According to DFT (PBEsol), magnesium hafnate (P4mm) (remark: doubtful: the cell is unstable against strain in DFT) has an elastic constant C11 of 238.7 GPa, an elastic constant C12 of 28.48 GPa, an elastic constant C13 of 103.3 GPa, an elastic constant C33 of 146.7 GPa and an elastic constant C44 of -71.28 GPa.